Computed values

PBE0-D3(BJ)//ωB97X-D3(BJ) run on precursor complex in the gas-phase ligand metathesis of RhCl(CO)2 with BBr3 giving RhBr(CO)2 and BBr2Cl, S = 0 (remark: not checked against measurements) finished: H_rel (298 K, separated reactants as zero) = -73.0 kJ mol⁻¹
r2SCAN-D4//ωB97X-D3(BJ) run on the reactant complex of the gas-phase oxidative addition Rh(Me-amd)(CO)2 + CH3OH → RhH(Me-amd)(CH3O)(CO)2, singlet; Me-amd: N,N'-dimethylacetamidinate (remark: not checked against measurements) finished: H_rel (298 K, separated reactants as zero) = -27.6 kJ mol⁻¹